First-principles data

DFT (r2SCAN+U) gives AgNi2TeO6 (P1) (start: r²SCAN+U) a starting DFT+U (r2SCAN+U) gap for G0W0 of 0.24 eV.